wurtzite GaN (P63mc), Ga-site vacancy adjacent to a S substitutional on N (V_Ga–S_N), charge -1, spin 1/2, about C1 symmetry, nucleus: S with 3 Ga at 2.24 to 2.27 Å, part of the defect, 3.08 Å from the atom with the most spin | HSE06 (remark: the isotropic part lacks core polarization) | principal ³³S hyperfine value (smallest in size) 13.7 MHz | principal ³³S hyperfine value (middle in size) 13.8 MHz | principal ³³S hyperfine value (largest in size) 21.2 MHz